{"formula": "TiSn4Se10", "sg": "P-3m1", "xc": "rVV10", "formation energy [eV/atom]": -0.44}